DFT results

With WC, we obtain for B2C6Cs [Amm2] (+1.6% uniaxial strain along [010]) (remark: doubtful: the k-mesh, or the interpolation on it, may be too coarse) a DOS near EF (about ±0.2 eV) of 0.233 states/eV per atom.